Calculated properties

With HSE06 ΔSCF on r2SCAN+rVV10 geometries, we obtain for a surface Hf atom (bonded to 6 O, and to Cl of the adsorbate; 1.1 Å below the adsorbate-free surface's top heavy atom) beside intact adsorbed BCl3 on hydroxylated monoclinic HfO2(001), with 7.6 bridging OH per nm² (coverage 0.95 per nm²) (remark: its lab check passed, but had no case like this; its calibration, in a metal, may not carry over; less sure for a transition metal in a compound) a Hf 4f7/2 binding energy (referenced to the vacuum level of the adsorbate-free surface, calibrated to one measured line) of 21.85 eV.